DFT results

Formula & Symmetry & System & Theory & Ionisation energy [eV] \\
\hline
CdAt2 & - & freestanding sheet & HSE12 & 6.61 \\
CsTaSBr4 & C2, No. 5 & (100) facet, 5.6 Å film & r2SCAN & 6.93 \\